Crystal & Symmetry & Case & Method & Result \\
\hline
tetragonal LaPd$_{4}$Ge$_{2}$ (lanthanum palladium germanide) & P4$_{2}$/mnm, tetragonal & substitutional Al impurity at the Ge site, 1 in 8 & HISS & density of states within about 0.4 eV of the Fermi energy 0.403 states/eV per atom \\
monoclinic InB$_{4}$Sb$_{5}$ & Cm, monoclinic & neutral Sb vacancy defect (next to 2 B), 30-atom cell & r2SCAN & density of states within about 0.4 eV of the Fermi energy 0.136 states/eV per atom \\
tetragonal GaIn$_{2}$PSb$_{2}$(100) slab & I$\bar{4}$m2, tetragonal & 4.4 Å film & r2SCAN+SOC & calculated bandgap energy 1.02 eV \\
tetragonal Ta$_{8}$Sn intermetallic & I4/mmm, tetragonal & - & PET-MAD-S 1.6 (machine-learned potential) & Hill shear modulus 32.76 GPa; VRH-averaged elastic modulus E 91.58 GPa; elastic stiffness c11 168.2 GPa; elastic stiffness c12 150.1 GPa; elastic stiffness c13 128.1 GPa; elastic stiffness c33 192.9 GPa \\